Task: estimate the HISS result for the point defect V_Hf⁰ (site 1 of 2) in rhombohedral Hf₄CaS₈ (R3̄m) (supercell size: 26 atoms) (remark: doubtful).
Answer: density of states N(E) averaged over approximately EF ± 0.4 eV 0.234 states/eV per atom

Task: estimate the PBEsol+U result for the point defect C_O in spinel VMg₂O₄ (1/16 substitution).
Answer: density of states N(E) averaged over approximately EF ± 0.4 eV 0.239 states/eV per atom, spin polarization near EF 93.96 %, total magnetic moment per cell 1.998 Bohr magnetons and largest atomic spin magnetic moment 0.914 Bohr magnetons

Q: What does DFT (r2SCAN) give for the point defect Hf_Sn in cubic SnTi₃ (Pm3̄m) (1/8 substitution)?
A: The density of states N(E) averaged over approximately EF ± 0.4 eV is 1.292 states/eV per atom.

Q: What does DFT (PBEsol) give for a neutral La vacancy in Sr3LaPd4 (P4/mmm) (32-atom cell)?
A: The density of states N(E) averaged over approximately EF ± 0.4 eV is 0.371 states/eV per atom.

Q: What does r2SCAN+rVV10 give for rhombohedral Co₇Zr₄Ge₃Si₃ (R3m)?
A: The density of states N(E) averaged over approximately EF ± 0.4 eV is 0.498 states/eV per atom.

Task: estimate the MS1 result for rhombohedral FeCr₃Ta₂ (R3̄m).
Answer: density of states N(E) averaged over approximately EF ± 0.4 eV 0.891 states/eV per atom, spin polarization near EF 24.26 % and largest atomic spin magnetic moment 2.016 Bohr magnetons

Task: estimate the DFT (LDA) result for trigonal MoTaS₃Se (P3̄m1).
Answer: density of states N(E) averaged over approximately EF ± 0.4 eV 0.338 states/eV per atom

Q: What does hybrid DFT (HSE06) give for the point defect S_C in hexagonal ZnV₄GeC₂ (P6̄m2) (1/8 substitution)?
A: The density of states N(E) averaged over approximately EF ± 0.4 eV is 0.397 states/eV per atom.

Task: estimate the MS-PBEl result for the point defect Si_Se⁰ (site 2 of 2) in tetragonal Sc₄SiSe₃ (I4/mmm) (supercell size: 32 atoms).
Answer: density of states N(E) averaged over approximately EF ± 0.4 eV 0.328 states/eV per atom

Task: estimate the r2SCAN+rVV10 result for the point defect Ca_Mg in rhombohedral MnIn₃Mg₂S₈ (R3̄m) (1/4 substitution).
Answer: density of states N(E) averaged over approximately EF ± 0.4 eV 0.122 states/eV per atom, spin polarization near EF 99.72 %, total magnetic moment per cell 8 Bohr magnetons and largest atomic spin magnetic moment 4.341 Bohr magnetons

Task: estimate the DFT (LDA) result for the point defect Sn_Mg (site 2 of 3) in hexagonal InMg₇ (P6̄m2) (x_Sn = 2.38%).
Answer: density of states N(E) averaged over approximately EF ± 0.4 eV 0.420 states/eV per atom

Q: What does hybrid DFT (HSE06) give for monoclinic Pd₃Pt₄TiSi₈ (Pm)?
A: The density of states N(E) averaged over approximately EF ± 0.4 eV is 0.278 states/eV per atom.